## Cu2GeTe3 [Imm2], (100) surface, 8.5 Å film
DFT-r2SCAN results
remark: doubtful: it includes the strain energy of another functional's geometry
surface energy γ: 0.35 J/m2

## (010) InAu2Sb surface [P21/m, No. 11], 8.6 Å thick film
DFT-PBE results
surface energy γ: 0.28 J/m2

## B2NP [R3m], (11-20) surface, 7.3 Å film
PET-OMAD-S (machine-learned potential) results
surface energy γ: 0.81 J/m2

## (100) AlGa2Sb3 surface [Imm2, No. 44], 6.6 Å thick film
CHGNet 0.3.0 (machine-learned potential) results
surface energy γ: 0.27 J/m2

## (010) PdTeSe surface [C2/m, No. 12], 5.9 Å thick film
PET-OMat-S (machine-learned potential) results
surface energy γ: 0.50 J/m2

## (010) In3PAsSb surface [Imm2, No. 44], 10.9 Å thick film
DFT-PBEsol results
surface energy γ: 0.52 J/m2

## (001) rock-salt yttrium nitride surface [Fm-3m, No. 225], 4.9 Å thick film
WC results
remark: doubtful: it includes the strain energy of another functional's geometry
surface energy γ: 1.18 J/m2

## (010) SnSi4C2Ge3 surface [Cm, No. 8], 5.5 Å thick film
PET-OMAD-S (machine-learned potential) results
surface energy γ: 1.22 J/m2

## PtPdGeSi [Pmn21], (100) surface, 3.6 Å film
DFT-PBEsol results
surface energy γ: 1.22 J/m2

## MgZnSSe [R3m], (11-20) surface, 8.1 Å film
PET-OMAD-S+D3(BJ) (machine-learned potential) results
surface energy γ: 0.64 J/m2

## Co6Cu [R-3m], (11-20) surface, 3.7 Å film
SevenNet-l3i5 (machine-learned potential) results
surface energy γ: 2.30 J/m2

## (10-10) hcp cobalt surface [P63/mmc, No. 194], 13.0 Å thick film
PW91 results
remark: doubtful: it includes the strain energy of another functional's geometry
surface energy γ: 2.27 J/m2
observed: Co (β (HCP), P63/mmc): mean surface energy = 2.1 J/m²